Simulation summary

* oxygen vacancy near the a-HfO2/a-SiO2 interface (model 2), 5.4 Å into the amorphous HfO2 from interface 1, total charge 0, reaction: among the atoms of the O vacancy + H2, a step that breaks Hf-H, Hf-H, Hf-H and Hf-O and forms Hf-H, Hf-H, Hf-O, Hf-H and Hf-O: HSE06 + transition-state theory with a kT/h prefactor (remark: one path at one site in one model; a more direct path may be much lower; not checked against measurements) decadic logarithm of the forward rate constant in 1/s, corrected for zero-point energy, at 125 °C -1.7, decadic logarithm of the forward rate constant in 1/s, corrected for zero-point energy, at 400 °C 4.5, log10 of the reverse-reaction rate per second with zero-point vibrational energy correction, 125 °C -1.2, log10 of the reverse-reaction rate per second with zero-point vibrational energy correction, 400 °C 4.8
* amorphous SiOCN with 11 at.% H (Si40O40N18C10H14 model), reaction Si-O + CH3OH → Si-OCH3 + H-O of one molecule with one Si-O bond, single typical site: bond length 1.6 Å, Si under attack with 3 O and 1 C neighbors, departing O with 2 Si neighbors and a bond angle of 120°: r2SCAN on r2SCAN+rVV10 geometries (remark: barely checked against measurements; the glass is a bond-switching model; probably about 0.2 eV too low, to judge by coupled cluster on molecules; the attacked bond doesn't fully break; a higher saddle may lie on the way) transition-state energy relative to the gas-phase molecule and pristine glass 2.59 eV, reaction barrier measured from the molecule's most stable state beside the bond 3.04 eV
* reaction 5/2 W(s) + CH3CH2I(g) → 1/2 WI2(s) + 2 WC(s) + 5/2 H2(g): r2SCAN+rVV10//rev-vdW-DF2 (remark: not checked against measurements) ΔE_rxn (electronic) -0.57 eV, reaction free energy at 200 °C with each gas at 1 bar -1.60 eV, reaction free energy at 300 °C with each gas at 1 bar -1.71 eV, reaction free energy at 400 °C with each gas at 1 bar -1.83 eV
* bare amorphous HfO2, O atom (in OH; bonded to H, and to Hf of the surface; accepting an H bond from O) of reacted H2O (split into OH (on Hf) and H (on O)), coverage 0.84 per nm²: r2SCAN on r2SCAN+rVV10 geometries (remark: one small patch, and a learned potential made the glass; other products may be lower) initial-state Bader charge of O (no core hole) -1.26 e, Q_Bader of O (final state, incl. core-hole charge) -0.78 e, number of electrons gained by the adsorbate on core-hole formation from Bader analysis, which overestimates the charge transfer 0.29
* aqueous complex formation ([Hg(H2O)6]^2+ + C5H7O2^- = [Hg(C5H7O2)(H2O)3]^+ + 3 H2O), ligand, in any protonation state: acetylacetonate: LC-ωPBE-D3(BJ)/SMD//B3LYP-D4 with no outer waters (remark: the same calculation in ωB97M-V/SMD missed its lab check; the method's mean absolute error on like measurements is 10.4 log units) log₁₀ K_bind (25 °C) 23.1
* gas-phase dissociation VEt3(OH) → VEt2(OH) + C2H5: B2GP-PLYP-D3(BJ)//ωB97X-D3(BJ) (remark: not checked against measurements) BDE(0 K) 2.15 eV
* amorphous In2O3, O atom (bonded to 3 In at 2.09 to 2.19 Å), defect-free, quenched sample 5: HSE06 on r2SCAN geometries (remark: such values missed their lab check; a learned potential made the glass) ¹⁷O quadrupolar coupling constant C_Q 4.92 MHz
* hexagonal GaN, Ca(Ga)–Li(Ga) pair, Q = -2, S = 1/2, point group ~Cs: r2SCAN on HSE06 geometries combined contribution of all calcium atoms to the net spin magnetisation 0.04 electrons, combined contribution of all gallium atoms to the net spin magnetisation -0.01 electrons, combined contribution of all lithium atoms to the net spin magnetisation 0.00 electrons, combined contribution of all nitrogen atoms to the net spin magnetisation 0.97 electrons
* ordered Mg0.5Zn0.5Se (P-4m2), Mo(Zn) center, chemically ordered alloy: DD-RSH-CAM shortest Mo–Se separation, defect charge -1 2.60 Å, off-center displacement of Mo (charge state -1) 0.48 Å
* 4H-SiC, C(Si)–Sc(Si) pair, 4H polytype, charge 0, spin 1/2, on the hexagonal site of Si and the quasi-cubic site of Si, about Cs symmetry, nucleus: Sc with 4 C at 2.10 to 2.23 Å, part of the defect, 3.0 Å from the atom with the most spin: HSE06 (remark: not checked against measurements; the sign means little, as η is near 1) e²qQ/h of ⁴⁵Sc 10.9 MHz, η_Q 0.92
* amorphous Ga-Zn-O with Ga:Zn = 5:1, Ga atom (bonded to 4 O; 2.85 Å from the defect) at an O vacancy (charge +2; the missing O was bonded to 3 Ga; nearest metals Ga at 2.6 Å, Ga at 2.7 Å, Ga at 2.8 Å, Ga at 3.0 Å and Ga at 3.4 Å): LAK on r2SCAN geometries (remark: such values missed their lab check; a learned potential made the glass; the sign means little, as η is near 1) C_Q (e²qQ/h) of ⁷¹Ga 20.7 MHz
* Ge(100)-(2×1), with one SH and one H on each dimer, and every SH on the same side of the row, band of the S-H stretch of weakly hydrogen-bonded SH bonded to Ge (one mode per cell) at the reacting site before the step S-H* + SiMe3(NMe2) → S-SiMe3* + HNMe2, 1.3 nm² cell: r2SCAN+rVV10 (remark: rough for a hydrogen-bonded group) anharmonic frequency (Morse estimate) 2479 cm^-1
* cleavage of the Si–O bond by aqueous F⁻ in the SiF3-OSi(OH)3 cluster model of SiO2, associative pathway, 6 additional explicit waters, etchant concentration 1 mol/L: ωB97M-V/C-PCM//B3LYP-D4 (remark: this method missed its lab check; the change with temperature is unreliable) log10 of the per-bond transition state theory rate in s⁻¹ at 80 °C in 1 M etchant 8.2
* CuAu (P4/mmm), mode I cleavage on (110), L1_0 structure, cleaved between layers 1.42 Å apart into Cu- and Au-terminated surfaces: RPBE on rescaled r2SCAN geometries (remark: not checked against measurements) relaxed work of separation W_sep in the 1×1 surface cell (both surfaces combined) 1.863 J/m^2, unrelaxed cleavage energy (total for both faces) 2.02 J/m^2, peak cohesive stress in unrelaxed cleavage, approximated by the stress at r2SCAN's peak-stress opening 13.3 GPa
* gaseous (SiH3)2O, name: disiloxane: G0W0@ωB97X-D3(BJ)//ωB97X-D3(BJ) (remark: not checked against measurements) binding energy of occupied level 7, counted from the highest, with levels of like energy grouped 31.1 eV
* HfOsGe (P-62m): PBEsol (remark: not checked against measurements; the lattice has imaginary phonons at 295 K in one or more functionals) total Fermi surface area, summed over both spins 19.5 Å⁻², average carrier speed at the Fermi level 5.37 ×10⁵ m/s, density of states at the Fermi level 0.421 states/(eV atom)